crystal & symmetry & system & theory & remark & result \\
\hline
ZrN(100) slab, initially bare, with S surface coverage of 4.8 atoms per square nanometre & - & reaction S(g) → S(surface), 0.84 nm² cell & r2SCAN+rVV10 & not checked against measurements; a rebuilt layer, which a real surface needn't reach & mean energy change of the reaction on going from zero to this coverage -4.91 eV \\
amorphous In-Ga-Zn oxide (In:Ga:Zn = 1:1:4) & - & O atom (bonded to 1 Ga and 2 Zn; 2.89 Å from the defect) (the lower in coupling of 2 such) at interstitial H (charge -1; as H on metal; nearest metals Zn at 1.6 Å, Ga at 2.2 Å, Ga at 2.6 Å, Ga at 3.0 Å and Zn at 3.1 Å) & LAK on r2SCAN geometries & such values missed their lab check; a learned potential made the glass; usually not the lowest form at this charge; includes a lasting rearrangement of the glass & ¹⁷O quadrupole coupling constant (C_Q) 4.26 MHz \\
In-Ga-Zn oxide (amorphous, 2:3:1 metal atomic ratio) & - & O atom (bonded to 2 In and 1 Ga; 3.44 Å from the defect) at an O vacancy (charge 0; the missing O was bonded to 2 In and 2 Ga; nearest metals Ga at 1.6 Å, In at 2.0 Å, In at 2.2 Å, Ga at 2.2 Å and Zn at 3.5 Å) & DFT (r2SCAN) & not checked against measurements; a learned potential made the glass; with the core hole its sign may differ & O 1s BE shift (initial state only) vs. mean O BE of the defect-free film 0.04 eV; initial-state chemical shift of the O 1s XPS binding energy from the same atom's defect-free value 0.02 eV \\
gaseous Mo(NH2)2Cl3 & - & - & ωB97X-D3(BJ) & - & electric dipole magnitude 2.09 D \\
wurtzite AlN & P6_3mc & substitutional carbon impurity at the aluminum site, net spin 0 μB at charge -1 and 1 μB at charge -2, in a metastable form at charge -1 & hybrid DFT (HSE06) & it has rearranged away from the named sites; one charge is never the lowest (negative U); one vibration describes it poorly; such values missed their lab check & Huang–Rhys factor for lattice relaxation after the charge-state change -2 → -1, evaluated in charge state -1 23; effective harmonic phonon energy of the q = -1 potential energy curve in the -1/-2 configuration coordinate diagram 70 meV; effective harmonic phonon energy of the q = -2 potential energy curve in the -1/-2 configuration coordinate diagram 41 meV; FWHM at 0 K of the luminescence from hole capture by a centre of charge -2 0.39 eV \\
beta-Ga2O3 & C2/m & vacancy–fluorine complex (Vac_Ga–F_O), on the Ga site with 4 O neighbours at a mean 1.84 Å and the O site with 3 Ga neighbours at a mean 1.91 Å, net spin 1 μB at charge -1 and 0 μB at charge -2, in a metastable form at charge -1 & hybrid DFT (HSE06) & the carrier changes its orbital on the way; such barriers missed their lab check, and real ones can be far lower & classical e⁻ capture barrier (CCD curve crossing, q_initial = -1) 0.31 eV; Marcus barrier for electron capture in charge state -1 0.43 eV \\
indium zinc oxide (amorphous, 2 In per 1 Zn) & - & In atom (neighbours O at 2.08, 2.12, 2.12, 2.14, 2.21 and 2.54 Å; nearest metal Zn at 3.20 Å; 4.69 Å from the defect) at an O vacancy holding one H (charge 0; as H on metal; the missing O was bonded to 2 In and 1 Zn; nearest metals In at 2.1 Å, In at 2.2 Å, Zn at 2.8 Å, In at 3.5 Å and Zn at 3.7 Å) & DFT (r2SCAN) & a learned potential made the glass; it may ionize in a larger cell; this form is never the stable one in HSE06 & s-like net spin within the atom's PAW radius 0.002 electrons; p-orbital spin population in the atom's PAW sphere 0.001 electrons; net spin of d character in the atom's projector augmented-wave sphere 0.001 electrons \\
Ba,W-codoped polar orthorhombic HfO2 (Pca2₁) with 3.12% Ba and 3.12% W on the cation sites & - & stress-free, one quasi-random Hf30BaWO64 cell, uniform polarization reversal through the tetragonal structure & DFT-PBEsol & the same calculation in r2SCAN+rVV10 missed its lab check; the tetragonal structure is distorted; real films switch at far lower fields & intrinsic coercive field from the maximum slope of the switching path, forward 11.4 MV/cm; intrinsic coercive field from the maximum slope of the switching path, backward 14.6 MV/cm \\